DFT results

## hexagonal SrZnOTe (space group P6<sub>3</sub>mc, #186)
HSEsol results
volume: 22.8 Å³ per atom

## monoclinic Na<sub>2</sub>Ba<sub>4</sub>(O<sub>2</sub>)<sub>5</sub> (space group C2/m, #12)
DFT (r2SCAN) results
bulk modulus: 70 GPa

## (10-10)-oriented hexagonal intermetallic CaRh<sub>2</sub>Zn<sub>3</sub> surface (space group P6/mmm, #191)
DFT (PBEsol) results
work function: 3.21 eV

## monoclinic cesium rhodium oxide CsRh<sub>3</sub>O<sub>6</sub> (space group C2/m, #12)
DFT (r2SCAN) results
shear modulus: 25 GPa
Young's modulus: 67 GPa

## Y-124 (Ba<sub>2</sub>YCu<sub>4</sub>O<sub>8</sub>), (021)-oriented surface
DFT (r2SCAN) results
work function: 3.96 eV

## monoclinic Cu<sub>3</sub>O<sub>2</sub>(O<sub>2</sub>) (space group P2<sub>1</sub>/c, #14), (11-1)-oriented surface
r2SCAN+U+rVV10 results
surface energy: 1.19 J/m²

## (201)-oriented orthorhombic sodium cadmium oxide NaCd<sub>3</sub>O<sub>4</sub> surface (space group Cmmm, #65)
DFT (r2SCAN) results
work function: 5.10 eV

## rhombohedral CsYAc<sub>2</sub>Sb<sub>2</sub>Te<sub>2</sub> (space group R-3m, #166)
r2SCAN+rVV10 results
energy of formation: -1.58 eV per atom